Relaxed structures from a DFT study of a regular Si-O bond near the interface of HfO2 on Si(001)

They can include metastable forms and reference structures, such as a clean host or a free molecule. Learned potentials proposed many of the starting structures, and made any amorphous part.

A reaction's end (FH5Hf39O90Si104), relaxed in r2SCAN:
239
Lattice="10.8885 0 0 0 10.8885 0 -0.3885 -0.5417 31.6355" pbc="T T T"
O 1.328 9.33 0.153
O 1.197 4.134 0.27
Si 7.64 8.366 0.372
Si 0.163 10.464 0.4
Si 5.362 10.698 0.422
Si 2.413 3.059 0.532
Si 7.448 3.166 0.722
Si 5.83 4.961 0.713
Si 10.876 5.175 0.653
Si 2.395 8.202 0.677
Si 1.243 1.297 1.668
Si 9.328 9.458 1.684
Si 6.542 1.322 1.831
Si 9.307 4.006 1.915
Si 3.981 4.089 1.919
Si 6.7 6.778 1.886
Si 3.932 9.483 1.868
Si 1.149 6.731 1.965
Si 8.016 -0.038 3.099
Si 10.73 2.582 3.133
Si 2.555 -0.004 3.166
Si 5.285 8.105 3.217
Si 10.631 8.133 3.192
Si 5.222 2.639 3.273
Si 2.593 5.423 3.265
Si 8.054 5.451 3.284
Si 9.36 1.281 4.53
Si 1.195 3.994 4.517
Si 1.16 9.502 4.511
Si 6.669 9.495 4.515
Si 3.879 1.295 4.616
Si 6.632 4.043 4.564
Si 3.917 6.784 4.615
Si 9.387 6.783 4.643
Si 5.294 -0.065 5.906
Si 10.701 -0.06 5.915
Si 2.528 2.672 5.941
Si 8.008 2.665 5.895
Si 5.272 5.393 5.944
Si 10.762 5.375 5.913
Si 2.52 8.145 5.911
Si 7.989 8.146 5.932
Si 1.166 1.309 7.278
Si 6.643 1.305 7.276
Si 3.903 4.03 7.303
Si 9.374 4.028 7.253
Si 1.203 6.746 7.294
Si 6.637 6.773 7.278
Si 3.913 9.478 7.261
Si 9.352 9.48 7.305
Si 2.554 -0.047 8.605
Si 5.277 2.66 8.645
Si 10.713 2.678 8.635
Si 8.019 5.404 8.597
Si 5.256 8.112 8.632
Si 10.71 8.1 8.648
Si 7.989 -0.051 8.665
Si 2.555 5.392 8.676
Si 3.89 1.293 9.997
Si 9.363 1.327 10
Si 1.18 4.014 10.029
Si 6.665 4.056 9.954
Si 9.35 6.731 10.013
Si 3.933 6.752 10.021
Si 1.215 9.473 9.966
Si 6.599 9.466 10.014
Si -0.13 -0.041 11.314
Si 8.016 2.724 11.332
Si 5.308 5.369 11.348
Si 2.563 8.13 11.349
Si 5.225 -0.062 11.378
Si 2.544 2.638 11.387
Si 10.718 5.384 11.393
Si 7.939 8.062 11.355
Si 6.584 1.403 12.622
Si 9.353 9.473 12.571
Si 3.953 4 12.696
Si 1.241 6.75 12.703
Si 1.195 1.268 12.779
Si 9.36 4.033 12.781
Si 6.603 6.7 12.793
Si 3.876 9.457 12.788
Si 7.992 0.021 13.804
Si 10.69 8.131 13.939
Si 2.666 5.391 14.044
Si -0.122 2.679 14.13
Si 5.271 2.67 14.129
Si 5.2 8.049 14.145
Si 2.53 -0.083 14.211
Si 7.974 5.344 14.183
Si 6.677 9.564 15.137
Si 9.252 1.296 15.296
Si 1.346 4.043 15.422
Si 9.448 6.751 15.36
Si 1.113 9.346 15.465
Si 3.961 1.273 15.562
Si 6.59 4.002 15.608
Si 3.881 6.687 15.64
Si 8.117 8.329 16.424
Si 0.221 5.683 16.632
Si 10.329 10.576 16.564
Si 5.561 -0.037 16.739
Si 1.901 7.486 16.702
Si 7.694 2.276 16.781
Si 2.906 2.943 16.871
Si 5.128 5.186 17.102
O 9.161 9.483 17.211
O 6.653 1.078 17.311
O 6.985 7.643 17.329
O 4.021 3.992 17.582
O 10.477 4.846 17.863
O 10.567 0.417 18.034
H 8.381 2.806 17.979
O 5.019 9.877 17.968
H 2.18 7.972 18.067
O 2.301 2.314 18.254
O 5.715 5.764 18.526
Hf 5.969 8.01 19.012
Hf 9.17 10.303 19.308
F 0.316 6.741 19.363
O 7.73 8.979 19.412
Hf 0.988 1.409 19.466
O 3.911 7.919 19.586
O 1.68 10.305 19.583
H 10.618 7.886 19.746
Hf 3.693 10.028 19.714
O 8.056 0.954 19.85
Hf 10.159 4.96 19.837
O 4.324 1.1 19.902
O 10.624 2.863 19.872
O 8.558 6.203 19.851
O 5.971 3.04 20.033
Hf 3.926 3.208 20.202
O 10.186 8.707 20.236
Hf 6.839 4.977 20.434
O 2.454 4.582 20.469
O 8.537 3.838 20.605
O 5.5 9.775 20.632
O 10.436 0.35 20.783
Hf 6.229 0.971 20.77
O 6.483 7.149 20.751
O 4.801 5.082 21.042
O 2.085 1.975 21.078
Hf 3.321 6.64 21.136
Hf 8.307 7.859 21.215
Hf 9.228 2.09 21.363
Hf 0.915 9.627 21.526
O 0.304 5.263 21.588
O 1.531 7.694 21.632
O 2.982 10.11 21.665
O 7.679 9.897 21.856
O 7.331 1.988 22.172
O 4.056 2.902 22.229
Hf 1.619 3.841 22.273
O 4.407 7.7 22.331
O 9.118 6.395 22.436
O 6.898 4.974 22.483
O 5.26 0.522 22.643
O -0.249 2.84 22.604
Hf 3.212 0.925 22.767
O 10.183 8.769 22.813
Hf 5.679 9.151 22.755
O 3.024 5.454 22.927
Hf 0.152 6.777 22.998
Hf 5.014 4.553 23.215
O 7.379 7.985 23.243
O 1.079 -0.214 23.289
O 9.205 0.797 23.442
O 2.03 2.297 23.689
Hf 8.633 9.782 23.717
Hf 7.832 6.023 24.03
Hf 0.205 1.505 24.119
Hf 6.827 1.519 24.091
O 0.867 5.065 24.081
O 5.998 3.268 24.373
O 1.637 7.758 24.365
O 6.688 10.383 24.406
O 3.311 -0.201 24.511
O 5.726 6.018 24.514
O 9.936 6.681 24.846
O 4.963 8.632 24.755
Hf 2.617 6.014 24.95
O 3.678 4.265 25.093
O 8.551 4.439 25.226
Hf 1.673 9.599 25.291
O 5.164 1.37 25.611
O 0.26 2.885 25.566
O 8.871 9.638 25.709
O 0.738 0.422 25.819
O 8.005 1.536 25.789
Hf 10.524 4.831 25.782
O 7.653 7.074 25.84
Hf 4.793 10.313 25.907
Hf 5.674 7.29 26.092
Hf 4.39 3.02 26.416
O 3.667 6.859 26.488
O 1.421 5.683 26.56
Hf 9.413 7.796 26.576
O 0.356 8.731 26.744
O 3.069 9.515 26.799
Hf 7.812 3.307 26.87
O 5.954 4.203 26.898
O 6.241 9.23 27.048
Hf 8.022 -0.112 27.325
Hf 0.492 1.848 27.383
O 2.521 2.716 27.355
O 9.787 3.407 27.377
O 9.9 6.019 27.52
O 9.832 0.517 27.881
O 4.504 0.349 27.952
O 7.115 1.721 28.046
Hf 2.353 6.695 28.125
O 6.127 6.754 28.101
O 8.902 8.92 28.222
O 1.446 0.241 28.569
O 3.691 5.309 28.676
Hf -0.057 9.739 28.697
O 4.748 2.973 28.771
O 7.835 4.35 28.754
Hf 3.139 9.954 28.829
Hf 5.869 4.914 28.883
Hf 10.11 4.654 29.032
O 1.656 8.486 29.01
O 0.548 3.002 29.108
O 6.94 -0.429 29.201
Hf 2.524 3.643 29.166
O 1.217 5.395 29.194
O 4.388 8.449 29.235
Hf 6.373 8.493 29.177
Hf 5.648 1.188 29.293
O 7.488 7.347 30.479
O 10.212 10.241 30.523
O 4.426 -0.037 30.646
O 2.794 2.429 30.736
O 5.358 4.87 30.797
H 7.269 2.287 30.877
O 9.779 5.126 30.927
H 2.659 6.983 31.157
O 6.091 9.009 31.569

A reaction's end (FH5Hf39O90Si104), relaxed in r2SCAN:
239
Lattice="10.8885 0 0 0 10.8885 0 -0.3885 -0.5417 31.6355" pbc="T T T"
O 1.393 9.411 0.123
O 1.253 4.182 0.231
Si 7.698 8.4 0.388
Si 0.17 10.48 0.388
Si 5.5 10.787 0.527
Si 2.403 3.037 0.557
Si 0.001 5.181 0.626
Si 5.891 4.943 0.746
Si 2.445 8.267 0.654
Si 7.524 3.165 0.769
Si 1.233 1.31 1.695
Si 9.381 9.47 1.72
Si 4.015 4.074 1.909
Si 1.186 6.765 1.914
Si 6.743 6.798 1.887
Si 3.991 9.532 1.864
Si 6.655 1.358 1.952
Si 9.364 4.029 1.954
Si 2.593 0.021 3.169
Si 8.107 -0.024 3.169
Si 10.768 2.608 3.178
Si 2.631 5.448 3.23
Si 5.33 8.136 3.216
Si 10.694 8.145 3.201
Si 5.268 2.671 3.312
Si 8.102 5.487 3.298
Si 1.248 4.032 4.525
Si 1.212 9.526 4.521
Si 6.716 9.513 4.535
Si 3.915 1.321 4.631
Si 9.423 1.307 4.587
Si 6.678 4.084 4.584
Si 3.957 6.808 4.599
Si 9.437 6.812 4.657
Si 5.339 -0.037 5.916
Si 10.769 -0.036 5.945
Si 8.05 2.699 5.916
Si 5.316 5.435 5.949
Si 10.81 5.406 5.927
Si 2.573 8.17 5.911
Si 8.041 8.174 5.95
Si 2.576 2.71 5.953
Si 1.222 1.344 7.297
Si 6.684 1.339 7.288
Si 3.954 4.069 7.309
Si 9.419 4.061 7.268
Si 1.255 6.783 7.302
Si 6.683 6.807 7.29
Si 3.961 9.505 7.268
Si 9.402 9.511 7.32
Si 2.61 -0.013 8.616
Si 10.76 2.712 8.648
Si 8.063 5.438 8.61
Si 5.305 8.146 8.641
Si 8.037 -0.014 8.672
Si 5.324 2.699 8.654
Si 2.609 5.431 8.681
Si 10.764 8.137 8.659
Si 3.937 1.337 10.004
Si 9.408 1.364 10.011
Si 1.232 4.057 10.028
Si 6.707 4.094 9.97
Si 3.984 6.79 10.034
Si 9.405 6.765 10.016
Si 1.266 9.515 9.978
Si 6.646 9.505 10.015
Si -0.074 0.009 11.325
Si 8.061 2.763 11.341
Si 7.995 8.104 11.345
Si 5.274 -0.018 11.374
Si 2.59 2.688 11.39
Si -0.114 5.421 11.396
Si 5.351 5.406 11.37
Si 2.613 8.168 11.359
Si 6.621 1.445 12.625
Si 9.407 9.513 12.562
Si 3.981 4.043 12.722
Si 1.291 6.786 12.715
Si 1.241 1.338 12.793
Si 9.422 4.066 12.779
Si 6.674 6.742 12.784
Si 3.92 9.515 12.781
Si 8.054 0.072 13.783
Si -0.158 8.164 13.937
Si 5.298 2.697 14.139
Si 2.689 5.427 14.089
Si 5.274 8.114 14.103
Si 2.578 -0.013 14.204
Si -0.078 2.737 14.171
Si 8.055 5.382 14.171
Si 6.751 9.614 15.104
Si 9.284 1.332 15.308
Si 9.518 6.778 15.382
Si 1.128 9.441 15.425
Si 1.35 4.107 15.523
Si 3.982 1.315 15.599
Si 6.666 4.034 15.56
Si 3.982 6.766 15.594
Si 8.165 8.354 16.398
Si 10.315 -0.285 16.599
Si 2.027 7.625 16.619
Si 5.619 -0.01 16.697
Si 0.37 5.889 16.71
Si 7.72 2.305 16.78
Si 2.966 3.026 16.914
Si 5.233 5.247 17.011
O 9.191 9.47 17.234
O 6.678 1.116 17.312
O 7.029 7.641 17.274
O 4.121 4.09 17.447
O 5.11 9.835 17.87
H 1.772 10.094 17.946
H 8.406 2.843 17.981
H 2.225 8.04 18.025
O 10.577 0.408 18.071
O -0.018 5.495 18.232
O 2.283 -0.103 18.388
O 2.459 2.604 18.415
O 5.801 5.749 18.467
Hf 5.981 7.982 18.94
Hf 1.068 1.437 19.388
Hf 9.339 10.098 19.434
O 3.904 7.896 19.53
O 7.856 8.776 19.452
F 0.29 9.029 19.538
Hf 3.804 10.008 19.616
O 10.617 2.834 19.651
O 8.584 6.067 19.907
O 8.16 0.724 19.973
O 4.346 1.062 20.026
O 5.961 2.995 19.972
Hf 10.17 4.803 19.95
Hf 3.911 3.195 20.196
Hf 6.785 4.844 20.374
O 5.628 9.736 20.444
O 2.468 4.645 20.513
O 8.535 3.712 20.594
O 6.331 7.003 20.637
O -0.178 0.385 20.703
Hf 6.268 0.838 20.848
O 2.083 2.075 21.024
O 4.807 5.027 21.051
Hf 3.366 6.655 21.152
Hf 8.141 7.592 21.157
O 2.562 10.244 21.178
Hf 9.244 1.975 21.364
O 9.475 9.161 21.378
O 0.291 5.272 21.58
O 1.478 7.632 21.643
Hf 0.676 9.511 21.683
O 7.338 2.021 22.18
O 4.036 2.882 22.237
Hf 1.685 3.86 22.295
O 4.309 7.91 22.275
O 7.228 10.368 22.345
O 6.93 5.002 22.44
O -0.208 2.843 22.508
O 9.186 6.52 22.535
O 5.077 0.474 22.644
Hf 3.069 0.879 22.623
O 3.1 5.458 22.964
Hf 0.237 6.712 23.125
O 7.312 8.032 23.146
Hf 5.545 9.214 23.069
O 1.193 -0.089 23.189
O 9.401 0.673 23.227
Hf 5.058 4.466 23.243
O -0.217 8.832 23.515
Hf 8.733 9.699 23.532
O 2.055 2.284 23.667
Hf 6.656 1.395 24.014
Hf 7.801 6.007 24.036
Hf 0.219 1.53 24.076
O 0.89 4.98 24.086
O 3.31 10.392 24.302
O 6.146 3.236 24.399
O 1.788 7.57 24.414
O 5.686 5.97 24.502
O 6.411 10.398 24.795
O 9.932 6.576 24.89
O 4.889 8.467 24.876
Hf 2.665 5.864 25.034
O 3.691 4.112 25.082
O 8.506 4.416 25.142
Hf 1.483 9.489 25.092
O 4.827 1.377 25.486
O 8.742 9.527 25.536
O 8.011 1.489 25.562
O 0.238 2.853 25.56
O 0.68 0.378 25.736
Hf 10.452 4.755 25.807
O 7.581 7.006 25.832
Hf 4.632 10.28 25.911
Hf 5.615 7.172 26.206
Hf 4.227 2.912 26.536
Hf 9.352 7.735 26.534
O 1.358 5.558 26.574
O 3.63 6.689 26.625
Hf 7.628 3.237 26.663
O 0.227 8.715 26.653
O 2.878 9.401 26.692
O 5.799 4.202 26.875
Hf 7.83 -0.204 27.07
O 6.098 9.119 27.105
Hf 0.315 1.755 27.345
O 9.603 3.309 27.282
O 2.351 2.659 27.413
O 9.797 5.935 27.51
O 6.841 1.615 27.698
O 9.647 0.419 27.755
O 4.304 0.303 27.912
O 8.763 8.849 28.134
Hf 2.176 6.533 28.172
O 6.015 6.715 28.23
O 1.264 0.168 28.515
Hf 2.911 9.82 28.632
O 7.703 4.221 28.694
Hf -0.264 9.692 28.658
O 4.656 2.912 28.774
O 3.518 5.203 28.835
Hf 5.747 4.825 28.888
O 1.475 8.365 28.931
Hf 9.857 4.525 29.003
O 6.91 -0.414 29.089
O 0.311 2.887 29.093
Hf 5.543 1.104 29.215
Hf 2.291 3.547 29.231
O 1.015 5.269 29.2
Hf 6.317 8.519 29.22
O 4.334 8.635 29.368
O 7.537 7.413 30.489
O 10.138 10.194 30.518
O 2.681 2.292 30.726
O 4.674 0.2 30.835
O 5.417 4.819 30.824
H 7.342 2.259 30.936
O 9.689 5.029 30.92
H 2.689 7.045 31.123
O 6.169 9.064 31.622

A reaction's end (FH5Hf39O90Si104), relaxed in r2SCAN:
239
Lattice="10.8885 0 0 0 10.8885 0 -0.3885 -0.5417 31.6355" pbc="T T T"
O 1.327 9.309 0.152
O 1.203 4.12 0.258
Si 7.641 8.352 0.356
Si 0.165 10.445 0.396
Si 5.366 10.69 0.416
Si 2.417 3.042 0.512
Si -0.009 5.157 0.645
Si 7.452 3.143 0.712
Si 5.832 4.938 0.71
Si 2.398 8.182 0.666
Si 1.252 1.277 1.656
Si 9.331 9.433 1.677
Si 6.552 1.3 1.829
Si 9.315 3.979 1.902
Si 3.985 4.059 1.912
Si 6.709 6.757 1.873
Si 3.94 9.459 1.855
Si 1.157 6.707 1.959
Si 10.738 2.557 3.123
Si 8.024 10.822 3.096
Si 2.564 -0.028 3.152
Si 5.293 8.08 3.206
Si 10.637 8.108 3.184
Si 5.229 2.613 3.267
Si 2.599 5.395 3.258
Si 8.063 5.425 3.268
Si 9.373 1.253 4.522
Si 1.204 3.963 4.512
Si 1.172 9.477 4.498
Si 6.679 9.462 4.511
Si 3.889 1.263 4.606
Si 6.643 4.017 4.552
Si 9.396 6.748 4.63
Si 3.929 6.756 4.604
Si 5.303 -0.097 5.899
Si 10.718 -0.087 5.905
Si 2.539 2.638 5.931
Si 8.02 2.637 5.882
Si 10.769 5.344 5.907
Si 5.285 5.364 5.933
Si 2.532 8.118 5.898
Si 8 8.103 5.923
Si 9.383 3.994 7.248
Si 1.183 1.275 7.277
Si 6.659 1.272 7.262
Si 3.919 3.995 7.286
Si 1.217 6.717 7.279
Si 6.648 6.733 7.279
Si 3.925 9.445 7.256
Si 9.375 9.436 7.28
Si 2.57 -0.083 8.61
Si 8.008 -0.104 8.629
Si 5.292 2.625 8.632
Si 10.726 2.646 8.629
Si 8.027 5.359 8.603
Si 5.265 8.076 8.627
Si 10.732 8.071 8.639
Si 2.571 5.359 8.652
Si 3.914 1.262 9.993
Si 9.383 1.257 9.962
Si 1.199 3.994 10.012
Si 6.674 4.002 9.965
Si 3.939 6.71 10.012
Si 9.368 6.703 9.996
Si 1.239 9.432 9.978
Si 6.623 9.431 9.994
Si -0.111 -0.074 11.313
Si 8.025 2.613 11.298
Si 5.307 5.333 11.346
Si 7.958 8.029 11.34
Si 5.261 -0.097 11.365
Si 2.562 2.618 11.368
Si 10.74 5.369 11.374
Si 2.587 8.081 11.366
Si 9.364 9.441 12.566
Si 6.612 1.326 12.663
Si 9.396 3.931 12.671
Si 3.945 3.975 12.706
Si 1.241 6.728 12.739
Si 1.228 1.249 12.764
Si 6.619 6.666 12.769
Si 3.944 9.41 12.772
Si 8.024 -0.063 13.87
Si 7.977 5.184 14.029
Si 10.677 8.131 13.972
Si 5.279 2.641 14.122
Si -0.09 2.681 14.104
Si 2.656 5.357 14.081
Si 2.603 -0.101 14.151
Si 5.268 8.034 14.177
Si 9.436 6.543 15.191
Si 9.279 1.324 15.263
Si 6.796 9.467 15.292
Si 1.173 9.412 15.43
Si 1.342 4.008 15.491
Si 3.995 1.232 15.553
Si 6.599 3.989 15.58
Si 3.912 6.66 15.635
Si 7.861 7.723 16.421
Si 10.541 -0.077 16.573
Si 0.286 5.761 16.641
Si 1.94 7.537 16.637
Si 5.597 -0.056 16.76
Si 7.709 2.279 16.755
Si 2.944 2.902 16.883
Si 5.162 5.187 17.122
O 6.463 7.392 17.154
O 6.681 1.083 17.313
O 9.488 9.677 17.263
H 9.716 8.728 17.362
O 4.07 3.954 17.523
F 8.909 7.467 17.697
H 8.407 2.837 17.94
O 10.623 0.711 18.019
O 4.979 9.914 17.989
H 2.096 7.915 18.062
O -0.102 5.356 18.16
O 2.373 2.341 18.311
O 5.686 5.614 18.624
Hf 5.901 8.038 19.023
O 7.643 9.067 19.259
Hf 9.182 10.343 19.312
Hf 0.994 1.473 19.494
O 1.63 10.343 19.536
O 3.877 7.931 19.579
Hf 3.641 10.057 19.72
O 8.052 0.993 19.891
O 4.299 1.104 19.945
O 10.588 2.91 19.868
O 8.528 6.18 19.892
Hf 10.081 4.904 19.96
O 5.948 3.03 20.08
Hf 3.92 3.213 20.228
O 10.044 8.823 20.28
O 2.463 4.612 20.49
Hf 6.791 4.985 20.453
O 8.477 3.812 20.647
O 5.448 9.773 20.64
O 6.473 7.196 20.729
O 10.455 0.439 20.792
Hf 6.218 0.95 20.793
O 2.084 2.033 21.111
O 4.79 5.105 21.103
Hf 3.305 6.656 21.149
Hf 8.344 7.898 21.151
Hf 9.19 2.069 21.413
O 0.316 5.334 21.539
Hf 0.819 9.635 21.48
O 1.486 7.7 21.564
O 2.908 10.127 21.64
O 7.629 9.936 21.834
O 7.286 1.987 22.211
O 4.041 2.923 22.264
Hf 1.626 3.865 22.296
O 4.381 7.722 22.337
O 9.112 6.43 22.416
O 6.884 4.981 22.516
O -0.257 2.893 22.601
O 5.217 0.512 22.657
Hf 5.674 9.158 22.747
Hf 3.173 0.922 22.762
O 10.175 8.795 22.843
O 3 5.487 22.941
Hf 0.137 6.822 22.997
Hf 4.992 4.577 23.241
O 7.388 8.019 23.229
O 1.052 -0.188 23.267
O 9.211 0.816 23.399
O 2.018 2.317 23.701
Hf 8.601 9.807 23.707
Hf 7.819 6.064 24.017
Hf 0.19 1.53 24.107
Hf 6.76 1.535 24.115
O 0.837 5.096 24.064
O 1.616 7.786 24.342
O 5.947 3.291 24.441
O 6.674 10.398 24.407
O 3.276 -0.198 24.509
O 5.711 6.05 24.517
O 9.916 6.708 24.838
O 4.949 8.647 24.757
Hf 2.592 6.05 24.957
O 3.644 4.303 25.099
O 8.528 4.471 25.221
Hf 1.637 9.627 25.273
O 5.121 1.367 25.613
O 0.24 2.913 25.558
O 8.859 9.666 25.697
O 0.706 0.447 25.808
O 7.988 1.56 25.769
Hf 10.499 4.854 25.773
O 7.635 7.104 25.836
Hf 4.752 10.315 25.914
Hf 5.658 7.308 26.099
Hf 4.385 3.049 26.399
O 3.645 6.886 26.492
O 1.393 5.715 26.555
Hf 9.393 7.819 26.57
O 0.334 8.753 26.738
O 3.03 9.534 26.798
Hf 7.79 3.334 26.857
O 5.936 4.242 26.901
O 6.218 9.248 27.05
Hf 8 -0.092 27.313
O 2.505 2.739 27.341
Hf 0.472 1.872 27.372
O 9.764 3.427 27.369
O 9.875 6.04 27.514
O 9.807 0.542 27.877
O 4.48 0.356 27.957
O 7.081 1.739 28.02
Hf 2.332 6.714 28.13
O 6.111 6.775 28.105
O 8.877 8.944 28.213
O 1.424 0.261 28.56
O 3.674 5.33 28.682
Hf -0.078 9.761 28.684
O 4.73 2.99 28.752
O 7.818 4.364 28.751
Hf 3.113 9.969 28.829
Hf 5.854 4.934 28.884
Hf 10.089 4.67 29.024
O 1.632 8.503 29.008
O 0.531 3.019 29.097
O 6.926 -0.404 29.195
Hf 2.511 3.656 29.153
O 1.196 5.41 29.185
O 4.369 8.468 29.231
Hf 6.357 8.515 29.178
Hf 5.626 1.205 29.286
O 7.481 7.341 30.459
O 10.209 10.231 30.523
O 4.424 -0.029 30.653
O 2.789 2.421 30.712
O 5.345 4.853 30.798
H 7.269 2.263 30.867
O 9.773 5.118 30.928
H 2.654 6.965 31.14
O 6.094 9.001 31.554

A reaction's end (FH5Hf39O90Si104), relaxed in HSE06:
239
Lattice="10.8885 0 0 0 10.8885 0 -0.3885 -0.5417 31.6355" pbc="T T T"
O 6.553 9.611 0.026
O 1.398 9.417 0.154
O 1.247 4.18 0.273
Si 7.689 8.409 0.411
Si 0.174 10.484 0.402
Si 2.401 3.043 0.586
Si 0.001 5.186 0.646
Si 5.509 10.799 0.557
Si 2.447 8.278 0.691
Si 7.527 3.175 0.815
Si 5.893 4.943 0.766
Si 1.229 1.314 1.716
Si 9.38 9.476 1.734
Si 4.016 4.079 1.931
Si 1.184 6.771 1.936
Si 6.736 6.804 1.903
Si 3.991 9.548 1.891
Si 6.656 1.365 1.987
Si 9.365 4.045 1.983
Si 2.589 0.03 3.191
Si 8.11 -0.02 3.188
Si 10.766 2.615 3.196
Si 2.63 5.454 3.248
Si 5.326 8.143 3.233
Si 10.688 8.152 3.216
Si 5.264 2.678 3.334
Si 8.096 5.498 3.316
Si 1.248 4.037 4.538
Si 1.207 9.531 4.533
Si 6.716 9.518 4.548
Si 3.91 1.328 4.649
Si 9.422 1.314 4.602
Si 6.675 4.092 4.596
Si 3.954 6.814 4.614
Si 9.431 6.821 4.673
Si 5.336 -0.033 5.924
Si 8.046 2.705 5.923
Si 10.806 5.411 5.934
Si 2.568 8.175 5.92
Si 10.766 -0.031 5.955
Si 2.572 2.717 5.967
Si 5.312 5.441 5.959
Si 8.037 8.181 5.962
Si 1.218 1.349 7.304
Si 6.68 1.343 7.292
Si 3.951 4.075 7.316
Si 9.415 4.065 7.271
Si 1.25 6.787 7.306
Si 6.678 6.811 7.296
Si 3.957 9.508 7.271
Si 9.399 9.518 7.327
Si 2.607 -0.01 8.616
Si 10.754 2.716 8.649
Si 8.059 5.441 8.609
Si 5.299 8.15 8.642
Si 8.032 -0.009 8.674
Si 5.32 2.703 8.655
Si 2.603 5.436 8.683
Si 10.759 8.14 8.66
Si 3.933 1.339 10
Si 9.402 1.368 10.01
Si 1.226 4.06 10.024
Si 6.703 4.098 9.965
Si 3.978 6.794 10.032
Si 9.4 6.768 10.013
Si 1.261 9.518 9.975
Si 6.64 9.51 10.011
Si -0.08 0.011 11.317
Si 8.056 2.767 11.334
Si 7.988 8.105 11.335
Si 5.268 -0.015 11.368
Si 2.582 2.688 11.379
Si -0.119 5.424 11.389
Si 5.345 5.408 11.361
Si 2.606 8.171 11.353
Si 9.402 9.512 12.549
Si 6.615 1.449 12.612
Si 3.973 4.043 12.705
Si 1.285 6.788 12.706
Si 1.235 1.339 12.78
Si 9.417 4.068 12.769
Si 6.669 6.745 12.771
Si 3.914 9.518 12.77
Si 8.048 0.072 13.763
Si -0.164 8.165 13.924
Si 5.289 2.7 14.119
Si 2.682 5.425 14.07
Si 5.267 8.114 14.085
Si 2.57 -0.012 14.189
Si -0.084 2.737 14.156
Si 8.049 5.387 14.154
Si 6.743 9.616 15.084
Si 9.28 1.329 15.286
Si 9.509 6.782 15.366
Si 1.121 9.441 15.41
Si 6.656 4.038 15.534
Si 1.343 4.11 15.502
Si 3.974 1.32 15.575
Si 3.975 6.761 15.565
Si 8.159 8.363 16.379
Si 2.019 7.616 16.588
Si 10.308 10.603 16.586
Si 5.607 -0.005 16.671
Si 7.71 2.306 16.741
Si 0.358 5.886 16.689
Si 2.96 3.029 16.893
Si 5.226 5.25 16.988
O 9.184 9.475 17.217
O 6.667 1.124 17.271
O 7.022 7.662 17.258
O 4.114 4.093 17.413
H 8.393 2.84 17.943
O 5.1 9.85 17.85
H 1.784 10.101 17.916
H 2.237 8.02 17.995
O 10.574 0.402 18.057
O -0.035 5.487 18.207
O 2.28 -0.106 18.383
O 2.457 2.604 18.392
O 5.794 5.754 18.44
Hf 5.985 7.989 18.93
Hf 1.068 1.439 19.373
O 7.867 8.764 19.446
Hf 9.338 10.097 19.426
O 3.907 7.909 19.522
F 0.279 9.019 19.535
O 10.618 2.831 19.648
Hf 3.809 10.017 19.605
Hf 10.169 4.801 19.936
O 8.586 6.061 19.914
O 8.161 0.72 19.973
O 4.343 1.066 20.04
O 5.954 2.997 19.982
Hf 3.908 3.2 20.195
Hf 6.786 4.845 20.373
O 5.638 9.746 20.414
O 2.471 4.653 20.512
O 8.537 3.708 20.577
O 6.338 6.999 20.617
O -0.178 0.381 20.686
Hf 6.269 0.839 20.849
O 2.081 2.082 21.007
O 4.807 5.032 21.045
Hf 3.37 6.662 21.148
Hf 8.142 7.59 21.155
O 2.555 10.25 21.163
Hf 9.246 1.974 21.353
O 9.472 9.164 21.375
O 0.287 5.269 21.572
O 1.474 7.634 21.642
Hf 0.675 9.512 21.674
O 7.35 2.011 22.177
O 4.014 2.897 22.23
Hf 1.684 3.86 22.288
O 4.311 7.921 22.264
O 6.93 5.012 22.433
O 7.223 10.368 22.351
O -0.206 2.836 22.502
O 9.186 6.526 22.539
O 5.076 0.481 22.639
Hf 3.067 0.88 22.606
O 3.1 5.469 22.959
Hf 0.236 6.713 23.12
O 7.315 8.033 23.139
Hf 5.547 9.216 23.076
O 1.2 -0.095 23.183
O 9.405 0.668 23.231
Hf 5.056 4.472 23.233
O -0.218 8.831 23.507
Hf 8.733 9.694 23.53
O 2.052 2.28 23.651
Hf 6.659 1.388 24.012
Hf 7.804 5.997 24.041
Hf 0.224 1.526 24.068
O 0.894 4.982 24.083
O 3.318 10.402 24.303
O 6.124 3.221 24.358
O 1.778 7.569 24.414
O 5.702 5.962 24.506
O 6.396 10.389 24.778
O 9.93 6.564 24.888
O 4.889 8.458 24.878
Hf 2.661 5.866 25.026
O 3.696 4.122 25.079
Hf 1.49 9.492 25.089
O 8.504 4.409 25.16
O 4.854 1.376 25.53
O 8.736 9.524 25.537
O 7.988 1.478 25.584
O 0.233 2.844 25.556
O 0.69 0.38 25.73
Hf 10.456 4.75 25.808
O 7.588 7.006 25.831
Hf 4.639 10.273 25.911
Hf 5.623 7.168 26.206
Hf 4.226 2.921 26.534
Hf 9.362 7.735 26.526
O 1.365 5.552 26.571
O 3.633 6.682 26.62
O 0.229 8.722 26.648
Hf 7.65 3.224 26.698
O 2.884 9.402 26.684
O 5.817 4.171 26.886
Hf 7.852 -0.213 27.099
O 6.096 9.101 27.107
Hf 0.333 1.75 27.343
O 9.627 3.313 27.292
O 2.358 2.648 27.419
O 9.812 5.933 27.511
O 9.669 0.412 27.763
O 6.901 1.606 27.762
O 4.323 0.273 27.928
O 8.785 8.849 28.13
Hf 2.19 6.515 28.166
O 6.011 6.696 28.233
O 1.278 0.154 28.517
Hf 2.916 9.807 28.622
O 7.719 4.219 28.7
Hf -0.251 9.684 28.665
O 4.666 2.889 28.773
O 3.53 5.178 28.824
Hf 5.753 4.803 28.9
O 1.485 8.347 28.918
Hf 9.878 4.526 29.011
O 6.91 -0.446 29.094
O 0.326 2.88 29.094
Hf 5.558 1.084 29.224
Hf 2.299 3.532 29.241
O 1.034 5.254 29.203
Hf 6.299 8.5 29.225
O 4.325 8.623 29.381
O 7.514 7.421 30.512
O 10.159 10.188 30.527
O 2.677 2.304 30.756
O 5.424 4.786 30.836
O 4.705 0.212 30.861
O 9.711 5.024 30.928
H 7.363 2.268 30.989
H 2.695 7.058 31.163
